Simulation summary

[r2SCAN meta-GGA] ScMn7Fe5 (space group Cm, No. 8): principal component of the electric field gradient at the scandium site = 0.94 ×10²¹ V/m², scandium electric field gradient (EFG) asymmetry parameter = 0.36, magnitude of C_Q(Sc) = 4.99 MHz, highest ν_NQR(Sc) = 1.06 MHz
[r2SCAN meta-GGA] Sc4Ru3Sn (space group R-3m, No. 166): principal component of the electric field gradient at the tin site = -0.86 ×10²¹ V/m², tin electric field gradient (EFG) asymmetry parameter = 0.00
[r2SCAN meta-GGA] CaNi12B6 (space group R-3m, No. 166): principal component of the electric field gradient at the calcium site = -0.97 ×10²¹ V/m², calcium electric field gradient (EFG) asymmetry parameter = 0.00, magnitude of C_Q(Ca) = 0.953 MHz, highest ν_NQR(Ca) = 0.204 MHz, principal component of the electric field gradient at the boron site = 0.61 ×10²¹ V/m², boron electric field gradient (EFG) asymmetry parameter = 0.34
[r2SCAN meta-GGA] CaIrSi3 (space group I4mm, No. 107): principal component of the electric field gradient at the calcium site = 1.16 ×10²¹ V/m², calcium electric field gradient (EFG) asymmetry parameter = 0.00, magnitude of C_Q(Ca) = 1.14 MHz, highest ν_NQR(Ca) = 0.245 MHz
[r2SCAN meta-GGA] Ba2PtHfO6 (space group Fm-3m, No. 225): principal component of the electric field gradient at the barium site = 0.00 ×10²¹ V/m², principal component of the electric field gradient at the platinum site = 0.00 ×10²¹ V/m², principal component of the electric field gradient at the hafnium site = 0.00 ×10²¹ V/m², principal component of the electric field gradient at the oxygen site = 11.7 ×10²¹ V/m², oxygen electric field gradient (EFG) asymmetry parameter = 0.00, magnitude of C_Q(O) = 7.23 MHz
[r2SCAN+rVV10] K2TeSe (space group Pnma): principal component of the electric field gradient at the potassium site = 1.63 ×10²¹ V/m², potassium electric field gradient (EFG) asymmetry parameter = 0.66, magnitude of C_Q(K) = 2.38 MHz, highest ν_NQR(K) = 1.27 MHz, principal component of the electric field gradient at the tellurium site = 102 ×10²¹ V/m², tellurium electric field gradient (EFG) asymmetry parameter = 0.01
[r2SCAN+rVV10] Ni2Se2BrCl (space group Pmm2, No. 25): principal component of the electric field gradient at the bromine site = -31.5 ×10²¹ V/m², bromine electric field gradient (EFG) asymmetry parameter = 0.28, magnitude of C_Q(Br) = 235 MHz, highest ν_NQR(Br) = 119 MHz, principal component of the electric field gradient at the chlorine site = -14.3 ×10²¹ V/m², chlorine electric field gradient (EFG) asymmetry parameter = 0.02
[r2SCAN+rVV10] Cs2TlCd2Br7 (space group I4/mmm, No. 139): principal component of the electric field gradient at the cadmium site = -2.56 ×10²¹ V/m², cadmium electric field gradient (EFG) asymmetry parameter = 0.00